| Crystal | Symmetry | Case | Method | Remark | Result |
|---|---|---|---|---|---|
| zirconium indium carbide Zr2InC | #166 | (10-14) surface plane | DFT-r2SCAN | - | surface energy 1.5 J/m2 |
| manganese tantalum oxide Mn4Ta2O9 | #165 | - | r2SCAN+U | - | magnetic moment 0.0 μB/atom |
| Ti3Cd2B4 | P-3m1 | - | DFT-PBEsol | - | density 6.35 g/cm³; energy above competing phases 5 meV/atom; states at Fermi level 0.24 per eV per atom |
| barium lead tin oxide Ba3PbSn4O12 | #160 | - | DFT-r2SCAN | - | electronic permittivity by r2SCAN 4.56 |
| titanium ruthenium tin germanide Ti2Ru4SnGe | #123 | (113) surface plane | DFT-r2SCAN | - | surface energy 2.5 J/m2 |
| sodium aluminate | #8 | - | DFT-r2SCAN | - | bulk modulus 88 GPa |
| (NH4)7Cu(NH3)(IO4)8 | P1 | - | HSE06+D3 | - | computed band gap with spin-orbit coupling 1.73 eV; density 3.16 g/cm³; energy above competing phases 368 meV/atom |
| NdHfSbO6 | P312 | - | DFT-HSE06 | 4f moments left out | magnetic moment 0.0 μB/atom |
| nickel iridium boride Ni3Ir3B5 | #63 | - | DFT-r2SCAN | - | formation energy -0.2 eV/atom |
| V8GeSi9As6(001) surface | #99 | slab: large | RPBE | - | adsorption energy of H by RPBE -0.12 eV; adsorption energy of S by RPBE -0.96 eV; adsorption energy of H less that of S by RPBE 0.84 eV |
| HfTiO4 | I41/amd | - | DFT-r2SCAN | - | shear modulus 49 GPa; Young's modulus 137 GPa |
| Bi2Ge3Se6 | #160 | - | r2SCAN+rVV10 | - | shear modulus 19 GPa; Young's modulus 47 GPa |
| nickel platinum arsenide Ni2Pt2As5 | #187 | - | DFT-r2SCAN | - | volume 17 Å³/atom |
| IrNb3Mo2Te8 | P1 | (001) surface, sites: 1 | RPA, on RPBE's structures | relaxed again to a volume 11% larger than its try's | adsorption energy of H in the RPA -0.31 eV; adsorption energy of S in the RPA -0.83 eV; adsorption energy of H less that of S in the RPA 0.53 eV |
| SnSb2 | P-3m1 | - | r2SCAN+rVV10 | - | magnetic moment 0.0 μB/atom |
| Rb4Ag2H3I4F5(101) surface | #1 | - | r2SCAN+rVV10 | perhaps lowered by a distortion | surface energy 0.3 J/m2 |
| cesium scandium oxide Cs2Sc4O7 | #14 | - | DFT-r2SCAN | - | formation energy -3.3 eV/atom |
| Hf2TaNbC4 | R-3m | - | DFT-PBEsol | - | formation energy -0.9 eV/atom |
| cesium thorium iridium germanide CsThIr4Ge4 | #129 | - | DFT-r2SCAN | - | volume 22 Å³/atom |
| Pt3Te8 | P-3m1 | (10-12) surface | DFT-r2SCAN | - | surface energy 0.3 J/m2 |
| strontium beryllium oxide Sr3BeO4 | #167 | - | G₀W₀@r2SCAN | - | computed band gap by G0W0 5.66 eV |
| NbGaAl intermetallic | #44 | - | DFT-r2SCAN | - | computed band gap 0.0 eV |
| CoV3N4 | P63/mmc | - | DFT-r2SCAN | - | formation energy -1.0 eV/atom |
| Ca26ThC27Se9 | #187 | - | B3LYP | - | formation energy -0.8 eV/atom |
| calcium gallium aluminum silicide CaGaAlSi | #63 | - | DFT-r2SCAN | - | density 3.41 g/cm³; energy above competing phases 57 meV/atom; cohesive energy 3.69 eV/atom; states at Fermi level 0.30 per eV per atom |
| palladium platinum antimonide Pd3PtSb4 | #12 | - | OFR2 | - | density 10.22 g/cm³; states at Fermi level 0.43 per eV per atom |
| BaSiS3 | Pnma | - | DFT-r2SCAN | - | volume 25 Å³/atom |
| Rb3CuZn2Mo4O16 | #122 | - | DFT-r2SCAN | - | volume 16 Å³/atom |
| Fr3SbTe3 | #160 | - | r2SCAN+D4 | - | energy above competing phases 19 meV/atom |
| RbKBi(BO3)(CO3) | #166 | - | r2SCAN+rVV10 | - | formation energy -2.0 eV/atom |
| Sr6PbZr(BO3)6(02-21) surface | #148 | - | DD-RSH-CAM, as a correction to r2SCAN+rVV10 | about 1.7 eV less on a face of like energy | ionisation energy by DD-RSH-CAM 6.57 eV; electron affinity by DD-RSH-CAM -0.07 eV |
| scandium titanium nitride ScTiN | #65 | (021) surface plane | DFT-r2SCAN | - | work function 3.8 eV |